According to DFT-LDA, TaSe2H [Cm] has a volume of 16.1 Å³ per atom.
According to HSE06 hybrid DFT, RbKCaH4 [I4mm] has a calculated widest gap near the Fermi level of 4.512 eV and a calculated gap between filled and empty levels of 4.512 eV.